1. lutetium molybdenum oxide Lu₂MoO₆ (I4̄2m): r²SCAN high-frequency dielectric constant 4.00, ionic contribution to the dielectric constant 7.67, refractive index n 2.00, n_max − n_min 0.024, below-gap reflectance 0.111, electronic polarizability volume 14.5 Å³ per formula unit
2. CuAlP₂S₆ (R3): HSE high-frequency dielectric constant 5.79, refractive index n 2.41, n_max − n_min 0.544, below-gap reflectance 0.170, electronic polarizability volume 29.0 Å³ per formula unit
3. Ba₂GeF₈ (C2/m): r²SCAN (remark: has imaginary modes) high-frequency dielectric constant 2.29, refractive index n 1.51, n_max − n_min 0.029, below-gap reflectance 0.042, electronic polarizability volume 12.0 Å³ per formula unit, ω_LO,max 684 1/cm
4. silver palladium tin fluoride Ag₂PdSnF₈ (P1̄): HSE high-frequency dielectric constant 2.58, refractive index n 1.61, n_max − n_min 0.177, below-gap reflectance 0.054, electronic polarizability volume 15.0 Å³ per formula unit
5. Ca₂PI (R3̄m): HSE high-frequency dielectric constant 5.32, refractive index n 2.31, n_max − n_min 0.055, below-gap reflectance 0.156, electronic polarizability volume 16.5 Å³ per formula unit
6. strontium calcium selenide SrCa₂Se₃ (P3̄m1): HSE high-frequency dielectric constant 4.90, refractive index n 2.21, n_max − n_min 0.002, below-gap reflectance 0.143, electronic polarizability volume 22.1 Å³ per formula unit
7. scandium indium sulfide ScInS₃ (P2₁/m): r2SCAN and r2SCAN+rVV10 high-frequency dielectric constant 5.96, ionic contribution to the dielectric constant 9.21, refractive index n 2.44, n_max − n_min 0.180, below-gap reflectance 0.175, electronic polarizability volume 18.2 Å³ per formula unit
8. ZnMnCr4S8 (F-43m): r2SCAN and HSE06 high-frequency dielectric constant 7.36, ionic contribution to the dielectric constant 2.88, refractive index n 2.71, n_max − n_min 0.000, below-gap reflectance 0.213, electronic polarizability volume 41.1 Å³ per formula unit
9. copper vanadium oxide CuV₃O₈ (Cm): HSE high-frequency dielectric constant 10.1, refractive index n 3.18, n_max − n_min 2.075, below-gap reflectance 0.271, electronic polarizability volume 26.5 Å³ per formula unit
10. YAg2BiS4 (P2/m): HSE high-frequency dielectric constant 9.38, refractive index n 3.06, n_max − n_min 0.313, below-gap reflectance 0.258, electronic polarizability volume 30.8 Å³ per formula unit
11. yttrium copper scandium oxide YCu₂ScO₄ (P3̄m1): r²SCAN high-frequency dielectric constant 5.09, ionic contribution to the dielectric constant 7.75, refractive index n 2.26, n_max − n_min 0.171, below-gap reflectance 0.149, electronic polarizability volume 15.5 Å³ per formula unit
12. Sr(IO3)2·H2O (C2/c): HSE high-frequency dielectric constant 3.16, refractive index n 1.78, n_max − n_min 0.106, below-gap reflectance 0.078, electronic polarizability volume 16.7 Å³ per formula unit